DFT results

An isolated sheet of Hf$_3$SSe$_2$Te$_3$ [R3] (2-layer) was studied in r2SCAN+rVV10, where its ionization potential (IP) equals 4.90 eV.
a (100)-oriented Cs$_2$CuBrCl$_6$ surface [I4/mmm] (d$_{slab}$ = 3.7 Å) was studied in r2SCAN, where its ionization potential (IP) equals 6.38 eV.